According to GGA-PBEsol, Mg3ZrPd4 (#123) has a density of states within about 0.2 eV of the Fermi level of 0.564 states/eV per atom.

At the BEEF-vdW level, Co5Al4Ge (#123) shows a density of states within about 0.2 eV of the Fermi level of 0.469 states/eV per atom, a spin polarisation near the Fermi level of 33.41 % and a largest spin moment on one atom of 0.646 μB.

According to HSE, Sc4IrAu (P4/mmm) has a density of states within about 0.2 eV of the Fermi level of 0.547 states/eV per atom, a spin polarisation near the Fermi level of 53.85 %, a shear modulus (Hill average) of 39.36 GPa, a Young's modulus (Hill average) of 102.6 GPa, an elastic constant C11 of 166.1 GPa and an elastic constant C12 of 38.29 GPa.

According to HSE, SnGe2 (#164) has a density of states within about 0.2 eV of the Fermi level of 0.029 states/eV per atom.

At the HSE level, Ti3Ni2Au3 (#189) shows a density of states within about 0.2 eV of the Fermi level of 0.374 states/eV per atom.

According to LDA, Ta3In (#65) has a density of states within about 0.2 eV of the Fermi level of 0.929 states/eV per atom and a mean Fermi velocity of 4.114 10⁵ m/s.

At the HSE level, Au2SnSb (#166) shows a density of states within about 0.2 eV of the Fermi level of 0.393 states/eV per atom and a mean Fermi velocity of 11.12 10⁵ m/s.

At the WC level, BaIr2Ni (#160) shows a density of states within about 0.2 eV of the Fermi level of 1.003 states/eV per atom and a mean Fermi velocity of 1.120 10⁵ m/s.

According to LDA, SiB (#160) has a density of states within about 0.2 eV of the Fermi level of 0.236 states/eV per atom and a mean Fermi velocity of 12.39 10⁵ m/s.

According to HISS, Zr6PtZn (#200) has a density of states within about 0.2 eV of the Fermi level of 0.705 states/eV per atom.

At the GGA-PBEsol level, La2NiSi3 (#25) shows a density of states within about 0.2 eV of the Fermi level of 0.465 states/eV per atom, a Drude plasma energy (mean over directions) of 2.292 eV and a resistivity times mean free path, ρλ (mean over directions) of 35.98 10⁻¹⁶ Ω m².

At the HSEsol level, MoSeTe (#164) shows a density of states within about 0.2 eV of the Fermi level of 0.313 states/eV per atom.

At the LDA level, CuAl (#131) (on the lattice of AgAl) shows a density of states within about 0.2 eV of the Fermi level of 0.309 states/eV per atom.

According to r2SCAN+SOC, Nb2Al (#69) has a density of states within about 0.2 eV of the Fermi level of 0.731 states/eV per atom and a mean Fermi velocity of 4.481 10⁵ m/s.

According to r²SCAN, ErSi2 (P6/mmm) (remark: not the ground state) has a density of states within about 0.2 eV of the Fermi level of 1.593 states/eV per atom, a mean Fermi velocity of 2.615 10⁵ m/s, a spin polarisation near the Fermi level of -66.21 % and a largest spin moment on one atom of 2.713 μB.

According to r2SCAN+D3(BJ), AgGaSn2 (#123) has a density of states within about 0.2 eV of the Fermi level of 0.362 states/eV per atom and a mean Fermi velocity of 9.880 10⁵ m/s.

According to LDA, PdNiGe2Si2 (R-3m) has a density of states within about 0.2 eV of the Fermi level of 0.354 states/eV per atom.

According to WC, W2Pt (I4/mcm) has a density of states within about 0.2 eV of the Fermi level of 0.634 states/eV per atom.

At the HSE level, ZrTi2B6 (#166) (on the lattice of Ti2GaB6) shows a density of states within about 0.2 eV of the Fermi level of 0.108 states/eV per atom.

At the rev-vdW-DF2 level, HfPt2Se3Te3 (P3m1) shows a density of states within about 0.2 eV of the Fermi level of 0.273 states/eV per atom.

At the r²SCAN level, SrCa3Ge4 (Cm) (+1% uniaxial strain along [100]) shows a density of states within about 0.2 eV of the Fermi level of 0.350 states/eV per atom, an energy relative to the unstrained cell of 0.751 meV/atom and a uniaxial stress, positive in tension of 0.868 GPa.

At the SCAN+rVV10 level, vanadium aluminium carbide MAX phase (+4.5% uniaxial strain along [1-100], other dimensions held) shows a density of states within about 0.2 eV of the Fermi level of 0.579 states/eV per atom, an energy relative to the unstrained cell of 25.18 meV/atom and a uniaxial stress, positive in tension of 14.31 GPa.

At the r2SCAN+SOC level, SrCaLa2Au (#123) (on the lattice of SrCaLa2Rh) shows a density of states within about 0.2 eV of the Fermi level of 1.267 states/eV per atom.

At the HISS level, anti-CdI2-type dititanium monoxide (#164) (+2% uniaxial strain along [1-100]) shows a density of states within about 0.2 eV of the Fermi level of 0.232 states/eV per atom, a mean Fermi velocity of 5.385 10⁵ m/s, an energy relative to the unstrained cell of 4.774 meV/atom and a uniaxial stress, positive in tension of 6.481 GPa.